BaSrNi4Zn6 in Amm2 was studied in r2SCAN, where its average bond length from Ba to its 21 closest atoms equals 3.499 Å.